First-principles data

We ran DFT (PBEsol) on tetragonal SnZr2 (space group P4/nmm, #129) (remark: without LO-TO splitting) and found that its top optical phonon is 238 cm⁻¹.

We ran HSE06 hybrid DFT on a (010)-oriented film of MnIr2Te6 (around 8 Å in thickness, indices relative to the ordered structure's axes, outermost Ir exchanged for Nb) and found that its calculated band gap is 0.00 eV.

We ran BEEF-vdW on an As substitutional on Si (As_Si) (site 3 of 4) in orthorhombic Ni3Pt3Ge2Si4 (space group Pmm2, #25) (site fraction 1/16) and found that its density of states within about 0.4 eV of the Fermi level is 0.320 states/eV per atom.

When the (10-10) surface of Co3AuSn2 (space group P-3m1) (14.9 Å film) is calculated with HSE06 hybrid DFT (remark: doubtful: it includes the strain energy of another functional's geometry), the surface energy is 0.33 J/m².

We ran HSE12s on a Mo substitutional on W (Mo_W) (3-fold site) in trigonal AlWNb2C2 (space group P3m1, #156) (site fraction 1/8) (remark: doubtful: the cells may differ in a second way, such as a distortion that only some of them made, so their differences needn't come from the stated change) and found that its density of states within about 0.4 eV of the Fermi level is 0.340 states/eV per atom.

We ran r²SCAN+rVV10 on orthorhombic Al5NiCo2Ru2 (space group Amm2, #38) and found that its net moment is 0.05 μB per atom.

We ran SOGGA11 on a Bi substitutional on Sn (Bi_Sn) in tetragonal SnCuPd2 (space group P4/mmm, #123) (site fraction 1/8) and found that its density of states within about 0.4 eV of the Fermi level is 0.447 states/eV per atom.

We ran BEEF-vdW on the monoclinic Ga2RuMg (0 1 0) surface (space group P21/c, #14) (film 3.7 angstroms in thickness) and found that its calculated band gap is 0.00 eV.